Formula, Symmetry, Functional, Result
Mg₂FeSbO₆, P2₁/m, r2SCAN meta-GGA, Néel transition temperature 163 K; magnetic ordering temperature in the mean-field approximation 350 K; θ_CW -318 K; width of the magnon spectrum 39 meV; max. magnon speed 21 km/s; spin-wave velocity along the slowest direction 5.7 km/s
Ta₆CoGa₂, P6̄2m, r2SCAN meta-GGA, (ρλ)_max (worst transport axis) 47.0 ×10⁻¹⁶ Ω m²